First-principles data

At the PBE level, the point defect As_Te (site 3 of 3) in Mg4 S1 Te3 (P3m1) (1 in 12) shows an a-axis lattice constant of 4.424 Å, a lattice constant c of 14.59 Å, a ⟨d⟩ from the doped site to its 4 NNs of 2.610 Å and a relative change in mean atomic volume of -1.476 %.